Formula	Case	Functional	Remark	ω_harm [1/cm]
a-SiO2 terminated by OH at an areal density of 4.1 nm⁻²	band of the antisymmetric Si-O stretch of O bonded to two Si (mixed with the O-C stretch of CH3 bonded to O; one mode per cell) at the reacting site after the step O-H* + Si(nPr)(OMe)3 → O-Si(OMe)3* + C3H8, 1.5 nm² cell	rev-vdW-DF2	such values missed their lab check in r2SCAN+rVV10; one small patch, and a learned potential made the glass; the product may have lower forms	1098